crystal, space group, case, theory, remark, result
Ag2Bi2ZrO4Se2, #139, +1.5% biaxial strain in the (001) plane, HSE06 hybrid DFT, doubtful, extinction coefficient at 589 nm 0.205
WPtCu, #107, -, DFT (PBEsol), doubtful: two programs disagree under PBEsol, extinction coefficient at 589 nm 2.787
CuSnAgIn, Pmm2, -, SOGGA11, -, extinction coefficient at 589 nm 4.905; refractive index at 193 nm 0.604; extinction coefficient at 193 nm 1.724
BeHg3S4, #215, at 0.5 GPa, HSE06 hybrid DFT, "doubtful: the k-mesh, or the interpolation on it, may be too coarse", extinction coefficient at 589 nm 0.182
CaReF6, #148, -0.8% uniaxial strain along [0001], DFT (PBEsol), -, extinction coefficient at 589 nm 0.000
SbVO4, I41/a, -, DFT (PBEsol), doubtful: two programs disagree under PBEsol, extinction coefficient at 589 nm 0.836
CaNi2As2, P4/nmm, -, DFT (PBEsol), doubtful, extinction coefficient at 589 nm 2.328
Sr2FeAsO6, #87, spins alternating (101) planes, GW (G0W0 from r²SCAN), -, extinction coefficient at 589 nm 0.000
In4AlP4Sb, Imm2, +3% biaxial strain in the (001) plane, MS0, doubtful, extinction coefficient at 589 nm 0.455
AuZn5, F-43m, -, r2SCAN meta-GGA, doubtful, extinction coefficient at 589 nm 6.081
Mg8S3O2SeTe2, #25, -, DFT (PBEsol), doubtful, extinction coefficient at 589 nm 0.082
KRuBi2O6, #146, -, DFT (PBEsol), doubtful, extinction coefficient at 589 nm 0.904
In5GaP3Sb3, #25, -, HSE06 hybrid DFT, doubtful, extinction coefficient at 589 nm 0.578
In2AlN2As, P3m1, -, BEEF-vdW, -, extinction coefficient at 589 nm 2.422; extinction coefficient at 193 nm 1.365
ordered PbS0.25Se0.5Te0.25, #66, -, HSE06 hybrid DFT, doubtful, extinction coefficient at 589 nm 1.278
In4Al2Sb3As3, #115, -, M08-HX, doubtful, extinction coefficient at 589 nm 0.000
TaRh, #221, on the lattice of ScRh, DFT (PBEsol), -, extinction coefficient at 589 nm 1.748; refractive index at 193 nm 1.063
AuInS2, Pna21, -, DFT (PBEsol), doubtful: two programs disagree under PBEsol, extinction coefficient at 589 nm 0.415
ordered Mg0.25Cd0.75Se0.5Te0.5, #35, -, HSE06 hybrid DFT, doubtful, extinction coefficient at 589 nm 0.232
Y2Zn17, #166, +2.4% biaxial strain in the (0001) plane, optB86b-vdW, doubtful, extinction coefficient at 589 nm 5.247
lead sulfide (PbS), #63, at 2 GPa, HSE06 hybrid DFT, doubtful, extinction coefficient at 589 nm 0.317
Ca3NiMnO6, #167, -, r2SCAN meta-GGA, not the ground state, extinction coefficient at 589 nm 0.004; refractive index at 193 nm 2.010; extinction coefficient at 193 nm 0.869
TiPd3, #59, -, DFT (PBEsol), doubtful: two programs disagree under PBEsol, extinction coefficient at 589 nm 3.513
beta-TiPt, -, -, DFT (PBEsol), -, extinction coefficient at 589 nm 1.792